According to r2SCAN, F at the coincidence interface of Cu(111) with Ta-terminated rock-salt TaN(111) (most stable site, one solute atom per 0.72 nm², matched at 13:9 surface cells, rotated by 13.9°, TaN strained by -2.3% and -2.3%) (remark: an idealized interface, with no sites tried inside the TaN; the partner has distorted) has a nearest Ta neighbour distance from the F solute of 2.12 angstrom, a nearest Cu neighbour distance from the F solute of 2.26 angstrom, a nearest N neighbour distance from the F solute of 2.48 angstrom, a F solute charge from Bader analysis of -0.83 e and a Voronoi volume of the F solute of 10.7 Å^3.